Calculated properties

Within DFT (r2SCAN), MgPd4Sn3Sr2 [P-4m2] is found to have a ΔHf of -0.7 eV atom⁻¹.

Within r²SCAN+U+rVV10, Ag2Br6CaMn [R-3] is found to have an Ag 4d electron count per atom (filled states) of 9.9, a silver 4d band centre (filled states only, valence band top at zero) of -1.95 eV, a Mn 3d electron count per atom (filled states) of 5.2, a manganese 3d band centre (filled states only, valence band top at zero) of -3.58 eV, a Br 4p electron count per atom (filled states) of 5.6 and a bromine 4p band centre (filled states only, valence band top at zero) of -2.32 eV.